Calculated properties

## Hf2Ge (I4/mcm), Ca substituting for Hf, 1 in 16
r2SCAN meta-GGA results
substitution energy: 2.16 eV